DFT results

| compound | space group | system | method | remark | result |
|---|---|---|---|---|---|
| ZrScN | P-6m2, No. 187 | - | r²SCAN, for the best-conducting or the mean polarisation | above a zero of ε1 at 0.34 eV that is too damped to count | energy of the lowest plasmon for the best-conducting or the mean polarisation 14.43 eV |
| Re2N | P63/mmc | gap: HSE06, wavelength: 365, period: 100, width: 30, height: 150 | an index that was given by hand | with an index that was given by hand | wire-grid extinction ratio at 365 nm 43.9 dB; wire-grid transmittance at 365 nm 62 %; film's refractive index n at 365 nm 3.52; film's extinction coefficient k at 365 nm 2.72 |
| VIrO5 | Pnma, No. 62 | temperature: 300 | Boltzmann equation in PET-OMat, on a structure that the potential relaxed and DFT didn't | - | mean width of the phonons, as a share of their frequency, at 300 K by the Boltzmann equation in a learned potential 2.06 %; share of the lattice thermal conductivity that is tunnelling between modes at 300 K by the Boltzmann equation in a learned potential 5.51 %; share of the heat-carrying phonons' scattering that is by four-phonon collisions at 300 K by the Boltzmann equation in a learned potential 9.5 %; free path beyond which half of the heat is carried at 300 K by the Boltzmann equation in a learned potential 29.2 nm |
| TlSc2C | P6_3/mmc, No. 194 | (10-12)-oriented surface | r²SCAN+rVV10 | - | work function 3.3 eV |
| In2Te5(I) | Cc | - | AMSET (on r²SCAN's bands) | - | mobility of electrons in the photodiode 61.7 cm²/(V s); mobility of holes in the photodiode 25.0 cm²/(V s) |
| Co3N | P6322 | (0001) surface | r²SCAN | - | surface energy 1.8 J/m² |
| Sr3GeO5 | I4/mcm | - | r²SCAN0 | - | net magnetic moment 0.0 μB per atom |
| ScTlSe2 | R-3m, No. 166 | - | G0W0 with spin-orbit coupling | - | theoretical band gap 1.3 eV |
| thortveitite-type scandium disilicate | - | - | r²SCAN | - | theoretical band gap 5.0 eV |
| ordered Cd0.25Zn0.75S | P-43m, No. 215 | - | r²SCAN | - | lattice thermal conductivity along a at 300 K by the Boltzmann equation in r2SCAN 14.98 W/(m K); lattice thermal conductivity along b at 300 K by the Boltzmann equation in r2SCAN 14.98 W/(m K); lattice thermal conductivity along c at 300 K by the Boltzmann equation in r2SCAN 14.98 W/(m K); free path beyond which half of the heat is carried at 300 K by the Boltzmann equation in r2SCAN 234.7 nm; mean lattice thermal conductivity with one isotope of each element at 300 K by the Boltzmann equation in r2SCAN 15.75 W/(m K); share of the heat-carrying phonons' scattering that is by four-phonon collisions at 300 K by the Boltzmann equation in r2SCAN 18.6 % |
| WC-type hafnium monosulfide | - | - | r²SCAN | - | shear modulus 101 GPa; Young's modulus 251 GPa |
| Ag2Li3 | Cmcm, No. 63 | - | r²SCAN+rVV10 | - | formation energy -0.1 eV per atom |